| crystal | symmetry | functional | maximum atom-resolved spin moment [Bohr magnetons] |
|---|---|---|---|
| tantalum vanadium oxide TaV3O8 | Cmmm | HSE03 | 1.127 |